formula	functional	remark	ΔE relative to ½ O2, deepest site [eV]	energy of the most stable site referenced to the pristine-sheet adatom [eV]
one O atom on free-standing monolayer h-BN with a four-atom hole (one N and its three neighbours)	RPBE-D3(0) on r2SCAN+rVV10 geometries	barely checked against measurements; bonds of the sheet break open	-1.67	-2.95